DFT results

Compound; Symmetry; Case; Functional; Elastic strain energy [meV atom⁻¹]; Average in-plane stress (tensile positive) [GPa]
β-Ag2Te; P21/c; +1.6% biaxial strain in the (010) plane, other dimensions held; r2SCAN meta-GGA; 5.011; 2.112